Calculated properties

Task: estimate the HISS + transition-state theory with a kT/h prefactor result for an O vacancy near the interface of SiO2 on Si(001) (model 3) (5.7 Å into the amorphous SiO2 from interface 1, total charge +1, reaction: Si-H-Si → Si-Si + H on a nearby anion) (remark: one path at one site in one model; not checked against measurements).
Answer: log10 kf (kf in s⁻¹, ZPE-corrected) at 125 °C -21.4, log10 kf (kf in s⁻¹, ZPE-corrected) at 400 °C -7.1, log10 k_−1 (k_−1 in s⁻¹, reverse step, ZPE-corrected) at 125 °C -9.1 and log10 k_−1 (k_−1 in s⁻¹, reverse step, ZPE-corrected) at 400 °C 0.1

Task: estimate the HISS + transition-state theory with a kT/h prefactor result for a Ge dangling bond (backed by two Si and one Ge) near the interface of SiO2 on relaxed Si0.5Ge0.5(001) (0.9 Å into the Si0.5Ge0.5 from interface 1, total charge 0, reaction: Ge-H + HF → Ge-F + H2) (remark: one path at one site in one model; not checked against measurements).
Answer: log10 kf (kf in s⁻¹, ZPE-corrected) at 125 °C -11.4, log10 kf (kf in s⁻¹, ZPE-corrected) at 400 °C -1.3, log10 k_−1 (k_−1 in s⁻¹, reverse step, ZPE-corrected) at 125 °C 0.1 and log10 k_−1 (k_−1 in s⁻¹, reverse step, ZPE-corrected) at 400 °C 5.6

Task: estimate the RPBE + transition-state theory with a kT/h prefactor result for a near-interface Si dangling bond with three C back-bonds at SiO2 on both polar faces of 4H-SiC, in model 3 (0.6 Å into the 4H-SiC from interface 1, the Si face, (0001), of 4H-SiC against SiO2, total charge 0, reaction: Si• + HCl → Si-Cl + H) (remark: one path at one site in one model; the released atom ends up bonded, not free; not checked against measurements).
Answer: log10 kf (kf in s⁻¹, ZPE-corrected) at 125 °C 5.8, log10 kf (kf in s⁻¹, ZPE-corrected) at 400 °C 8.9, log10 k_−1 (k_−1 in s⁻¹, reverse step, ZPE-corrected) at 125 °C -18.9 and log10 k_−1 (k_−1 in s⁻¹, reverse step, ZPE-corrected) at 400 °C -5.7